CrTiTaC (space group P-3m1, No. 164), keeping the TaVCrC lattice by LDA => calculated band-gap energy 0.00 eV
Ta2CS2, sheet by LDA (VWN) => density of states within about 0.2 eV of the Fermi energy 0.279 states/eV per atom
HgCl (space group I4/mmm), -2% biaxial strain in the (100) plane by r2SCAN+D3(BJ) => lattice parameter c 10.82 Å, mass density 7.223 g/cm³, mean nearest-neighbour distance 2.438 Å, shortest center-to-vertex distance in the Hg coordination polyhedron 2.438 Å, longest Hg–X distance (X = first-shell neighbor) 2.558 Å, strain perpendicular to the (100) plane 3.678 % [measured: unstrained HgCl (calomel, I4/mmm): a = 4.479, c = 10.905 Å; unstrained HgCl (calomel, I4/mmm): density = 7.166 g/cm³ (298 K, X-ray cell volume)]
Ga<sub>2</sub>SiO<sub>5</sub> (space group Pnma, No. 62), (010)-plane biaxial strain: -3% by MACE-MPA-0 (machine-learned potential) => atomic volume 11.2 Å³ per atom
AlCoFe<sub>2</sub> (space group P4/mmm, No. 123) by revPBE => density of states within about 0.2 eV of the Fermi energy 0.810 states/eV per atom, Fermi velocity averaged over the Fermi surface 2.382 10⁵ m/s, spin polarization near the Fermi level -69.04 %, largest local magnetic moment (spin contribution) 2.421 Bohr magnetons
Mn<sub>3</sub>RuO<sub>8</sub> (space group Pm, No. 6) by GGA-PBE (remark: not the ground state; doubtful) => a 4.741 Å, lattice parameter b 2.902 Å, lattice parameter c 9.343 Å, mass density 5.088 g/cm³, mean nearest-neighbour distance 1.909 Å, interaxial angle β in the conventional cell 90.13 °
KAgH2O2 (space group Pm) by GGA-PBE (remark: doubtful) => directionally averaged hole effective mass (harmonic mean) 2.148 mₑ
Cu<sub>4</sub>Ni (space group C2/m, No. 12) by LDA => atomic volume 10.7 Å³ per atom
B<sub>6</sub>P (space group R-3m, No. 166), pressurized to 6 GPa by GGA-PBE => calculated smallest direct gap 2.528 eV
GeBi<sub>2</sub>Sb<sub>2</sub>Te<sub>7</sub> (space group P-3m1, No. 164), [11-20] axis strained by +3%, remaining dimensions unchanged by LDA (remark: doubtful: the gap is so narrow that the bands may be crossed or inverted) => calculated band-gap energy 0.14 eV
NiMn<sub>6</sub>Ge<sub>4</sub> (space group R-3m, No. 166) by GGA-PBE => atomic volume 13.5 Å³ per atom
CuIrMo<sub>2</sub> (space group Pmm2, No. 25) by PET-OMAD-S (machine-learned potential) (remark: without LO-TO splitting) => maximum zone-center phonon frequency (no LO-TO splitting) 244 cm^-1